{"formula": "monoclinic ZrO2", "sg": "P21/c", "case": "Pt on Zr's site, net spin 1 μB at charge -1 and 0 μB at charge -2, in a metastable form at charge -2", "xc": "r2SCAN", "remark": "one charge is never the lowest (negative U); such energies were too low in their lab check", "vertical absorption energy for exciting an electron from the defect at charge -2 to the conduction band [eV]": 2.12}